Simulation summary

Within DFT-LDA, trigonal InGa7Te8 (P3m1) (remark: doubtful: the gap is so narrow that the bands may be inverted) is found to have a mean electron effective mass of 0.31 m_e.